Calculated properties

A Cr-on-Ga substitution in GaN (net spin 3 μB at charge 0 and 4 μB at charge -1) was studied in DD-r2SCAN + one-dimensional multiphonon theory with HSE06 coupling (remark: such values missed their lab check badly, and real capture can be far faster), where its σn (direct multiphonon, 300 K, q = 0) equals 1.5e-16 cm². Interstitial Co in monoclinic HfO2 [P21/c] (net spin 2 μB at charge +3 and 1 μB at charge +2) was studied in HISS + one-dimensional multiphonon theory with HSE06 coupling (remark: the host also self-traps holes; the repulsion is overstated; such values missed their lab check badly, and real capture can be far faster), where its direct multiphonon hole capture cross-section at 300 K, charge state +2 equals 1.8e-20 cm². A H interstitial defect complexed with antisite C on the Si sublattice in 4H-SiC [No. 186] (on the quasi-cubic site of Si, net spin 1 μB at charge 0 and 0 μB at charge -1) was studied in HSE06 + one-dimensional multiphonon theory (remark: other routes probably dominate; depends on where the coupling is taken; such values missed their lab check badly, and real capture can be far faster), where its direct multiphonon hole capture cross-section at 300 K, charge state -1 equals 3.1e-22 cm², its direct multiphonon hole capture cross-section at 150 K, charge state -1 equals 6e-22 cm², its direct multiphonon hole capture cross-section at 450 K, charge state -1 equals 2.5e-22 cm², its nonradiative hole capture coefficient at 300 K, direct multiphonon emission, for a centre initially in charge state -1 equals 2.8e-15 cm³/s and its apparent activation energy Eσ for hole capture at charge -1, from the cross-section near 300 K equals -0.02 eV. An O-site vacancy complexed with an Al-on-Zn substitution in InGaZnO4 [No. 10] (with its cations ordered, on the O site with 3 In + 1 Zn neighbours at a mean 2.12 Å, net spin 0 μB at charge +3 and 1 μB at charge +2) was studied in HISS + one-dimensional multiphonon theory with HSE06 coupling (remark: one charge is never the lowest (negative U); the pair isn't bound at some charges; from an extrapolated curve; near or past the s-wave limit, so it only shows fast capture; such values missed their lab check badly, and real capture can be far faster), where its σn (direct multiphonon, 300 K, q = +3) equals 1.9e-11 cm². Within DD-r2SCAN + one-dimensional multiphonon theory with HSE06 coupling, a H interstitial defect complexed with a C-on-Si substitution in β-Si3N4 (net spin 1 μB at charge -2 and 0 μB at charge -3, in a metastable form at charge -3) (remark: it has rearranged away from the named sites; one charge is never the lowest (negative U); the repulsion is overstated; such values missed their lab check badly, and real capture can be far faster) is found to have a σn (direct multiphonon, 300 K, q = -2) of 2.2e-19 cm².